First-principles data

When substitutional Zn (Zn<sub>Si</sub>) in diamond cubic silicon [Fd-3m] (charge 0, spin 1, about C3v symmetry, nucleus: Si with 4 Si at 2.35 to 2.37 Å, 3.84 Å from the atom with the most spin, mean of 6 alike) is calculated with r2SCAN on HSE06 geometries (remark: the ground state is unsure; sensitive to the k-mesh), the net unpaired spin inside the atomic Voronoi polyhedron is 0.034 electrons.
We ran r2SCAN on HSE06 geometries on an As substitutional on O (As<sub>O</sub>) in monoclinic hafnium oxide [P2<sub>1</sub>/c] (charge +2, spin 1/2, on the O site with 3 Hf at a mean 2.08 Å, about C1 symmetry, nucleus: Hf with 6 O at 2.02 to 2.29 Å and 1 As at 2.83 Å, 2.83 Å from the atom with the most spin) (remark: this charge is never the stable one) and found that its net unpaired spin inside the atomic Voronoi polyhedron is 0.096 electrons.
We ran DFT-HSE06 on a missing Si atom complexed with a missing C atom (v<sub>Si</sub>–v<sub>C</sub>) in beta-silicon carbide (3C polytype, charge +1, spin 3/2, about C3v symmetry, nucleus: Si with 4 C at 1.85 to 1.89 Å, 1.85 Å from the atom with the most spin, mean of 3 alike) (remark: a state with opposed spins is lower; not HSE06's ground state) and found that its net unpaired spin inside the atomic Voronoi polyhedron is 0.009 electrons, its atomic s spin population ρ<sub>s</sub> (PAW sphere) is -0.004 electrons, its p contribution to the site's PAW-sphere spin magnetisation is -0.009 electrons and its N<sub>d</sub>↑ − N<sub>d</sub>↓ in the atom's PAW sphere is 0.011 electrons.